- triclinic Pt₄Cu₂Al₉ in P-1, Ag dopant on a Cu site, 1 out of 4: DFT-r2SCAN substitution energy 0.66 eV
- orthorhombic ordered Cd₀.₂₅Zn₀.₇₅S₀.₇₅Se₀.₂₅ in Pma2, In dopant on a Cd site, 1 out of 4: DFT-PBEsol substitution energy 1.29 eV
- chalcopyrite copper aluminum ditelluride, Mo dopant on an Al site, 1 out of 8: MACE-MPA-0+D3(BJ) (machine-learned potential) substitution energy 2.76 eV
- t-lanthanum vanadate, Au dopant on a vanadium site, 1 out of 6: r²SCAN+D3(BJ) substitution energy 12.72 eV
- rhombohedral In₆Sn in R-3, Al dopant on a Sn site, 1 out of 5: DFT-r2SCAN (remark: doubtful: it includes the strain energy of another functional's geometry) substitution energy 0.30 eV
- TiS2 in I41/amd, Te substituting for Ti, 1 in 8: DFT (LDA) (remark: doubtful: it includes the strain energy of another functional's geometry) substitution energy 4.37 eV
- α-Ti in P63/mmc, Al substituting for Ti, 1 in 36: r²SCAN+SOC (remark: doubtful: it includes the strain energy of another functional's geometry) substitution energy -1.00 eV
- L12 NbIr₃, Mg dopant on an Ir site, 1 out of 24: DFT-r2SCAN substitution energy 1.18 eV
- orthorhombic ordered In₀.₂₅Al₀.₇₅P₀.₅Sb₀.₅ in Cmm2, Si dopant on a Sb site, 1 out of 8: r²SCAN+SOC (remark: doubtful: it includes the strain energy of another functional's geometry) substitution energy 1.14 eV
- rhombohedral InFeB₂O₆ in R-3, Mg dopant on an In site, 1 out of 7: DFT (LDA) (remark: not the ground state; doubtful: it includes the strain energy of another functional's geometry) substitution energy -1.05 eV
- D022 TaPd₃ in I4/mmm, In dopant on a Pd site (site 1 of 2), 1 out of 27: DFT-r2SCAN substitution energy 0.67 eV
- cubic magnesium peroxide, Se dopant on an O site, 1 out of 32: DFT-HSE06 (remark: doubtful: it includes the strain energy of another functional's geometry) substitution energy 3.25 eV
- triclinic Sr₃PtSn₃ in P-1, Na dopant on a Sr site (15-fold site), 1 out of 12: PET-OMat-S (machine-learned potential) substitution energy 1.20 eV
- rhombohedral BeHgS₂ in R3m, Ga dopant on a Hg site, 1 out of 13: DFT-HSE06 (remark: doubtful: it includes the strain energy of another functional's geometry) substitution energy -0.13 eV
- Hf5Ge3 in P63/mcm, Sb substituting for Ge, 1 in 12: DFT-r2SCAN substitution energy 0.75 eV
- tetragonal MgLa₂Ga₂ in P4/mbm, Zn dopant on a Ga site, 1 out of 12: DFT-r2SCAN substitution energy 0.71 eV